Calculated properties

HfCo8Zn3 (P3m1) / r²SCAN / magnetic moment: 1.0 μB per atom
Ni3RhPt12 (P4/mmm, No. 123) / r²SCAN / magnetic moment: 0.5 μB per atom
Ti6AuSn (Pm-3, No. 200) / r²SCAN / magnetic moment: 0.0 μB per atom
SrUNbO6 (P-31c, No. 163) / r2SCAN+U / magnetic moment: 0.1 μB per atom
FePd5Zn4 (P4/mmm, No. 123) / r²SCAN / magnetic moment: 0.4 μB per atom
Gd2V2O7 (C2, No. 5) / r2SCAN+U / magnetic moment: 0.2 μB per atom
Na2LiNpO4 (P2/m, No. 10) / r²SCAN / magnetic moment: 0.2 μB per atom
Sr2NbMoO6 (C2/m) / r2SCAN+U / magnetic moment: 0.0 μB per atom